DFT results

With r2SCAN, we obtain for the (Au_{Si} + Te_{Si}) complex in diamond cubic elemental silicon (Fd-3m) (charge-state-specific ground-state geometry) (remark: the spin is unsure) a charge-state transition level (+1/0) referenced to the VBM of 0.29 eV, a pressure coefficient of ε(+1/0) − E_V of 1 meV/GPa and a pressure coefficient of the depth of the (+1/0) charge transition level below the conduction band edge of -19 meV/GPa.